DFT results

| Crystal | Theory | Mo–H bond length in the adsorbate [Å] | Largest C-H bond length inside the adsorbate [Å] | C-C bond length of the adsorbed species [Å] | Mo–Cl bond length in the adsorbate [Å] | Largest Mo-O bond length inside the adsorbate [Å] |
|---|---|---|---|---|---|---|
| adsorbed MoO2(C2H4)Cl on Mo(110) | rev-vdW-DF2 | 2.00 | 1.16 | 1.49 | 2.63 | 2.17 |